First-principles data

DFT-PBEsol gives cation-anion co-doped ZrO$_{2}$ (Ta on 3.12% of metal sites, N on 1.56% of anion sites) in the antipolar orthorhombic Pbca phase (no applied stress, one SQS realization with cell contents Zr$_{31}$TaO$_{63}$N) (remark: not checked against measurements) a shortest cell edge in the pseudocubic setting of 5.018 Å, a pseudocubic lattice parameter b$_{pc}$, with a$_{pc}$ ≤ b$_{pc}$ ≤ c$_{pc}$ of 5.070 Å and a length of the longest pseudocubic cell edge of 5.243 Å.

r²SCAN+rVV10 predicts that Sc/Nb-codoped ZrO$_{2}$ in the antipolar Pbca phase, 6.25 cation% Sc and 6.25 cation% Nb (no applied stress, one SQS realization with cell contents Zr$_{28}$Sc$_{2}$Nb$_{2}$O$_{64}$) (remark: not checked against measurements) has a shortest cell edge in the pseudocubic setting of 5.015 Å, a pseudocubic lattice parameter b$_{pc}$, with a$_{pc}$ ≤ b$_{pc}$ ≤ c$_{pc}$ of 5.071 Å and a length of the longest pseudocubic cell edge of 5.246 Å.

DFT (LDA) gives monoclinic (P21/c) HfO2 with Lu on 12.5% of the cation sites and Nb on 12.5% of the cation sites (stress-free, one quasi-random Hf24Lu4Nb4O64 cell) (remark: not checked against measurements) a shortest cell edge in the pseudocubic setting of 5.051 Å, a pseudocubic lattice parameter b$_{pc}$, with a$_{pc}$ ≤ b$_{pc}$ ≤ c$_{pc}$ of 5.152 Å and a length of the longest pseudocubic cell edge of 5.211 Å.

DFT (LDA) predicts that (Y, Nb) co-doped monoclinic ZrO$_{2}$ (P21/c) with 6.25% Y and 6.25% Nb on the cation sites (Zr$_{28}$Y$_{2}$Nb$_{2}$O$_{64}$ SQS supercell, one configuration, matched to the polar phase's (001) plane at +2% biaxial strain, own lowest-energy orientation) (remark: not checked against measurements) has a shortest cell edge in the pseudocubic setting of 5.114 Å, a pseudocubic lattice parameter b$_{pc}$, with a$_{pc}$ ≤ b$_{pc}$ ≤ c$_{pc}$ of 5.124 Å and a length of the longest pseudocubic cell edge of 5.321 Å.

r²SCAN+rVV10 gives charge-compensated Ga-doped tetragonal Hf$_{0.5}$Zr$_{0.5}$O$_{2}$ (P42/nmc) with Ga on 6.25% of cation sites and vacancies on 1.56% of O sites (Hf$_{15}$Zr$_{15}$Ga$_{2}$O$_{63}$ SQS supercell, one configuration, matched to the polar phase's (111) plane at -1% biaxial strain, own lowest-energy orientation) (remark: not checked against measurements; the tetragonal cell is distorted, and is tetragonal only on average) a shortest cell edge in the pseudocubic setting of 5.059 Å, a pseudocubic lattice parameter b$_{pc}$, with a$_{pc}$ ≤ b$_{pc}$ ≤ c$_{pc}$ of 5.075 Å and a length of the longest pseudocubic cell edge of 5.173 Å.

DFT-r2SCAN predicts that tetragonal (P42/nmc) ZrO2 with N on 3.12% of the anion sites and H on 3.12% of the anion sites (stress-free, Zr32O60N2H2 cell) (remark: not checked against measurements) has a shortest cell edge in the pseudocubic setting of 5.089 Å, a pseudocubic lattice parameter b$_{pc}$, with a$_{pc}$ ≤ b$_{pc}$ ≤ c$_{pc}$ of 5.096 Å and a length of the longest pseudocubic cell edge of 5.208 Å.

DFT-r2SCAN predicts that molybdenum-doped monoclinic ZrO$_{2}$, S.G. P21/c, cation-site fractions 12.5% Mo and 6.25% compensating vacancies (no applied stress, one SQS realization with cell contents Zr$_{26}$Mo$_{4}$O$_{64}$) (remark: not checked against measurements) has a shortest cell edge in the pseudocubic setting of 5.115 Å, a pseudocubic lattice parameter b$_{pc}$, with a$_{pc}$ ≤ b$_{pc}$ ≤ c$_{pc}$ of 5.194 Å and a length of the longest pseudocubic cell edge of 5.364 Å.

DFT-PBEsol gives vacancy-compensated Er-doped HfO$_{2}$ (monoclinic, P21/c) with 6.25% Er on cation sites and 1.56% vacancies on O sites (Hf$_{30}$Er$_{2}$O$_{63}$ SQS supercell, one configuration, matched to the polar phase's (111) plane at +2% biaxial strain, own lowest-energy orientation) (remark: not checked against measurements) a shortest cell edge in the pseudocubic setting of 4.957 Å, a pseudocubic lattice parameter b$_{pc}$, with a$_{pc}$ ≤ b$_{pc}$ ≤ c$_{pc}$ of 5.116 Å and a length of the longest pseudocubic cell edge of 5.307 Å.

DFT-r2SCAN gives the tetragonal (P42/nmc) phase of ZrO$_{2}$ with cation-site Al on 3.12% of cation sites and anion-site F on 1.56% of anion sites (no applied stress, one SQS realization with cell contents Zr$_{31}$AlO$_{63}$F) (remark: not checked against measurements) a shortest cell edge in the pseudocubic setting of 5.087 Å, a pseudocubic lattice parameter b$_{pc}$, with a$_{pc}$ ≤ b$_{pc}$ ≤ c$_{pc}$ of 5.087 Å and a length of the longest pseudocubic cell edge of 5.227 Å.

DFT (LDA) gives antipolar orthorhombic (Pbca) Hf$_{0.5}$Zr$_{0.5}$O$_{2}$ doped with 12.5 cat.% Er, charge-compensated by oxygen vacancies on 3.12% of the O sites (no applied stress, one SQS realization with cell contents Hf$_{14}$Zr$_{14}$Er$_{4}$O$_{62}$) (remark: not checked against measurements) a shortest cell edge in the pseudocubic setting of 5.015 Å, a pseudocubic lattice parameter b$_{pc}$, with a$_{pc}$ ≤ b$_{pc}$ ≤ c$_{pc}$ of 5.072 Å and a length of the longest pseudocubic cell edge of 5.199 Å.

DFT-PBEsol gives antipolar orthorhombic (Pbca) HfO2 with Ca on 3.12% of the cation sites and compensating vacancies on 1.56% of the O sites (clamped to the polar phase's (001) plane at 0% biaxial strain, in its own lowest orientation, one quasi-random Hf31CaO63 cell) (remark: not checked against measurements) a shortest cell edge in the pseudocubic setting of 5.021 Å, a pseudocubic lattice parameter b$_{pc}$, with a$_{pc}$ ≤ b$_{pc}$ ≤ c$_{pc}$ of 5.056 Å and a length of the longest pseudocubic cell edge of 5.232 Å.

DFT-r2SCAN gives ZrO$_{2}$:Mg (Pca2₁, 3.12% cation-site substitution, 1.56% of O sites vacant for charge balance) (Zr$_{31}$MgO$_{63}$ SQS supercell, one configuration, matched to the polar phase's (111) plane at +1% biaxial strain, own lowest-energy orientation) (remark: not checked against measurements) a shortest cell edge in the pseudocubic setting of 5.093 Å, a pseudocubic lattice parameter b$_{pc}$, with a$_{pc}$ ≤ b$_{pc}$ ≤ c$_{pc}$ of 5.120 Å and a length of the longest pseudocubic cell edge of 5.305 Å.

DFT (LDA) gives monoclinic (P21/c) HfO2 with Mo on 6.25% of the cation sites and compensating vacancies on 3.12% of the cation sites (stress-free, one quasi-random Hf29Mo2O64 cell) (remark: not checked against measurements) a shortest cell edge in the pseudocubic setting of 5.040 Å, a pseudocubic lattice parameter b$_{pc}$, with a$_{pc}$ ≤ b$_{pc}$ ≤ c$_{pc}$ of 5.134 Å and a length of the longest pseudocubic cell edge of 5.186 Å.

r²SCAN+rVV10 predicts that P42/nmc tetragonal Hf$_{0.5}$Zr$_{0.5}$O$_{2}$ containing 9.38% silicon on the metal sites (no applied stress, one SQS realization with cell contents Zr$_{15}$Hf$_{14}$Si$_{3}$O$_{64}$) (remark: not checked against measurements; the tetragonal cell is distorted, and is tetragonal only on average) has a shortest cell edge in the pseudocubic setting of 5.028 Å, a pseudocubic lattice parameter b$_{pc}$, with a$_{pc}$ ≤ b$_{pc}$ ≤ c$_{pc}$ of 5.029 Å and a length of the longest pseudocubic cell edge of 5.237 Å.

DFT-HSE06 gives (Y, Ta) co-doped monoclinic HfO$_{2}$ (P21/c) with 3.12% Y and 3.12% Ta on the cation sites (no applied stress, one SQS realization with cell contents Hf$_{30}$YTaO$_{64}$) (remark: not checked against measurements) a shortest cell edge in the pseudocubic setting of 5.133 Å, a pseudocubic lattice parameter b$_{pc}$, with a$_{pc}$ ≤ b$_{pc}$ ≤ c$_{pc}$ of 5.177 Å and a length of the longest pseudocubic cell edge of 5.307 Å.

DFT-r2SCAN predicts that vacancy-compensated La-doped ZrO$_{2}$ (monoclinic, P21/c) with 6.25% La on cation sites and 1.56% vacancies on O sites (Zr$_{30}$La$_{2}$O$_{63}$ SQS supercell, one configuration, matched to the polar phase's (111) plane at +3% biaxial strain, own lowest-energy orientation) (remark: not checked against measurements) has a shortest cell edge in the pseudocubic setting of 5.054 Å, a pseudocubic lattice parameter b$_{pc}$, with a$_{pc}$ ≤ b$_{pc}$ ≤ c$_{pc}$ of 5.219 Å and a length of the longest pseudocubic cell edge of 5.392 Å.

DFT (LDA) gives antipolar orthorhombic (Pbca) Hf0.5Zr0.5O2 with La on 6.25% of the cation sites and F on 3.12% of the anion sites (stress-free, one quasi-random Hf15Zr15La2O62F2 cell) (remark: not checked against measurements) a shortest cell edge in the pseudocubic setting of 5.016 Å, a pseudocubic lattice parameter b$_{pc}$, with a$_{pc}$ ≤ b$_{pc}$ ≤ c$_{pc}$ of 5.066 Å and a length of the longest pseudocubic cell edge of 5.215 Å.

DFT-r2SCAN predicts that monoclinic HfO$_{2}$ (P21/c) (epitaxially strained to the (101) plane of the polar phase at -3% biaxial strain, in its own lowest-energy orientation) (remark: not checked against measurements; the monoclinic phase is strongly distorted) has a shortest cell edge in the pseudocubic setting of 4.879 Å, a pseudocubic lattice parameter b$_{pc}$, with a$_{pc}$ ≤ b$_{pc}$ ≤ c$_{pc}$ of 5.206 Å and a length of the longest pseudocubic cell edge of 5.482 Å.

DFT-PBEsol gives Ti-substituted ZrO$_{2}$ (monoclinic, P21/c) with a Ti cation fraction of 6.25% (Zr$_{30}$Ti$_{2}$O$_{64}$ SQS supercell, one configuration, matched to the polar phase's (111) plane at -2% biaxial strain, own lowest-energy orientation) (remark: not checked against measurements; the monoclinic phase is strongly distorted) a shortest cell edge in the pseudocubic setting of 5.041 Å, a pseudocubic lattice parameter b$_{pc}$, with a$_{pc}$ ≤ b$_{pc}$ ≤ c$_{pc}$ of 5.146 Å and a length of the longest pseudocubic cell edge of 5.348 Å.

DFT-HSE06 gives charge-compensated Be-doped tetragonal Hf$_{0.5}$Zr$_{0.5}$O$_{2}$ (P42/nmc) with Be on 6.25% of cation sites and vacancies on 3.12% of O sites (no applied stress, one SQS realization with cell contents Hf$_{15}$Zr$_{15}$Be$_{2}$O$_{62}$) (remark: not checked against measurements; the tetragonal cell is distorted, and is tetragonal only on average) a shortest cell edge in the pseudocubic setting of 5.074 Å, a pseudocubic lattice parameter b$_{pc}$, with a$_{pc}$ ≤ b$_{pc}$ ≤ c$_{pc}$ of 5.080 Å and a length of the longest pseudocubic cell edge of 5.195 Å.

DFT-PBEsol predicts that vacancy-compensated Al-doped HfO$_{2}$ (monoclinic, P21/c) with 6.25% Al on cation sites and 1.56% vacancies on O sites (Hf$_{30}$Al$_{2}$O$_{63}$ SQS supercell, one configuration, matched to the polar phase's (001) plane at +2% biaxial strain, own lowest-energy orientation) (remark: not checked against measurements) has a shortest cell edge in the pseudocubic setting of 5.098 Å, a pseudocubic lattice parameter b$_{pc}$, with a$_{pc}$ ≤ b$_{pc}$ ≤ c$_{pc}$ of 5.101 Å and a length of the longest pseudocubic cell edge of 5.323 Å.

DFT (LDA) gives antipolar orthorhombic (Pbca) HfO2 with Sr on 6.25% of the cation sites and compensating vacancies on 3.12% of the O sites, with the dopants filling adjacent cation planes in turn, normal to the polar phase's b axis (supercell of Hf$_{30}$Sr$_{2}$O$_{62}$, σ$_{ij}$ = 0 for all components) (remark: not checked against measurements) a shortest cell edge in the pseudocubic setting of 4.961 Å, a pseudocubic lattice parameter b$_{pc}$, with a$_{pc}$ ≤ b$_{pc}$ ≤ c$_{pc}$ of 5.058 Å and a length of the longest pseudocubic cell edge of 5.207 Å.

DFT-r2SCAN predicts that (La,Ga):ZrO$_{2}$, tetragonal P42/nmc, 6.25% La plus 6.25% Ga cation-site substitution with compensating vacancies on 3.12% of O sites (no applied stress, one SQS realization with cell contents Zr$_{28}$La$_{2}$Ga$_{2}$O$_{62}$) (remark: not checked against measurements) has a shortest cell edge in the pseudocubic setting of 5.126 Å, a pseudocubic lattice parameter b$_{pc}$, with a$_{pc}$ ≤ b$_{pc}$ ≤ c$_{pc}$ of 5.178 Å and a length of the longest pseudocubic cell edge of 5.182 Å.

DFT-PBEsol predicts that polar orthorhombic (Pca21) ZrO$_{2}$ with Ge on 6.25% of the cation sites (Zr$_{30}$Ge$_{2}$O$_{64}$ SQS supercell, one configuration, matched to the polar phase's (001) plane at 0% biaxial strain, own lowest-energy orientation) (remark: not checked against measurements) has a shortest cell edge in the pseudocubic setting of 5.033 Å, a pseudocubic lattice parameter b$_{pc}$, with a$_{pc}$ ≤ b$_{pc}$ ≤ c$_{pc}$ of 5.058 Å and a length of the longest pseudocubic cell edge of 5.279 Å.

r²SCAN+rVV10 predicts that La-doped monoclinic HfO$_{2}$ (P21/c) with 6.25% of cation sites doped, charge-compensating O vacancies on 1.56% of O sites and uncompensated O vacancies on a further 1.56% (no applied stress, one SQS realization with cell contents Hf$_{30}$La$_{2}$O$_{62}$) (remark: not checked against measurements) has a shortest cell edge in the pseudocubic setting of 5.102 Å, a pseudocubic lattice parameter b$_{pc}$, with a$_{pc}$ ≤ b$_{pc}$ ≤ c$_{pc}$ of 5.215 Å and a length of the longest pseudocubic cell edge of 5.270 Å.

DFT (LDA) predicts that antipolar orthorhombic (Pbca) Hf0.5Zr0.5O2 with Gd on 6.25% of the cation sites and F on 3.12% of the anion sites (stress-free, one quasi-random Hf15Zr15Gd2O62F2 cell) (remark: not checked against measurements) has a shortest cell edge in the pseudocubic setting of 4.990 Å, a pseudocubic lattice parameter b$_{pc}$, with a$_{pc}$ ≤ b$_{pc}$ ≤ c$_{pc}$ of 5.045 Å and a length of the longest pseudocubic cell edge of 5.213 Å.

DFT-PBEsol gives Y-doped monoclinic HfO$_{2}$ (P21/c) with 6.25% of cation sites doped, charge-compensating O vacancies on 1.56% of O sites and uncompensated O vacancies on a further 3.12% (no applied stress, one SQS realization with cell contents Hf$_{30}$Y$_{2}$O$_{61}$) (remark: not checked against measurements) a shortest cell edge in the pseudocubic setting of 5.116 Å, a pseudocubic lattice parameter b$_{pc}$, with a$_{pc}$ ≤ b$_{pc}$ ≤ c$_{pc}$ of 5.187 Å and a length of the longest pseudocubic cell edge of 5.273 Å.

DFT-PBEsol predicts that monoclinic HfO$_{2}$ of space group P21/c doped with Nb at a 3.12% cation-site fraction and N at a 1.56% anion-site fraction (no applied stress, one SQS realization with cell contents Hf$_{31}$NbO$_{63}$N) (remark: not checked against measurements) has a shortest cell edge in the pseudocubic setting of 5.092 Å, a pseudocubic lattice parameter b$_{pc}$, with a$_{pc}$ ≤ b$_{pc}$ ≤ c$_{pc}$ of 5.171 Å and a length of the longest pseudocubic cell edge of 5.272 Å.

DFT (LDA) gives the tetragonal (P42/nmc) phase of ZrO$_{2}$ with cation-site Nb on 6.25% of cation sites and anion-site N on 3.12% of anion sites (no applied stress, one SQS realization with cell contents Zr$_{30}$Nb$_{2}$O$_{62}$N$_{2}$) (remark: not checked against measurements) a shortest cell edge in the pseudocubic setting of 5.027 Å, a pseudocubic lattice parameter b$_{pc}$, with a$_{pc}$ ≤ b$_{pc}$ ≤ c$_{pc}$ of 5.031 Å and a length of the longest pseudocubic cell edge of 5.111 Å.

DFT-PBEsol predicts that ZrO$_{2}$, polar orthorhombic phase (Pca21) (epitaxially strained to the (001) plane of the polar phase at 0% biaxial strain, in its own lowest-energy orientation) (remark: not checked against measurements) has a shortest cell edge in the pseudocubic setting of 5.051 Å, a pseudocubic lattice parameter b$_{pc}$, with a$_{pc}$ ≤ b$_{pc}$ ≤ c$_{pc}$ of 5.070 Å and a length of the longest pseudocubic cell edge of 5.257 Å.

DFT (LDA) gives Al/Ta co-doped tetragonal Hf$_{0.5}$Zr$_{0.5}$O$_{2}$ (P42/nmc) with 6.25% Al and 6.25% Ta on the cation sites (no applied stress, one SQS realization with cell contents Hf$_{14}$Zr$_{14}$Al$_{2}$Ta$_{2}$O$_{64}$) (remark: not checked against measurements; the tetragonal cell is distorted, and is tetragonal only on average) a shortest cell edge in the pseudocubic setting of 4.999 Å, a pseudocubic lattice parameter b$_{pc}$, with a$_{pc}$ ≤ b$_{pc}$ ≤ c$_{pc}$ of 5.005 Å and a length of the longest pseudocubic cell edge of 5.134 Å.

r²SCAN+rVV10 predicts that tetragonal (P42/nmc) HfO2 with La on 6.25% of the cation sites and compensating vacancies on 1.56% of the O sites (clamped to the polar phase's (001) plane at -2% biaxial strain, in its own lowest orientation, one quasi-random Hf30La2O63 cell) (remark: not checked against measurements; the tetragonal cell is distorted, and is tetragonal only on average) has a shortest cell edge in the pseudocubic setting of 4.943 Å, a pseudocubic lattice parameter b$_{pc}$, with a$_{pc}$ ≤ b$_{pc}$ ≤ c$_{pc}$ of 5.158 Å and a length of the longest pseudocubic cell edge of 5.231 Å.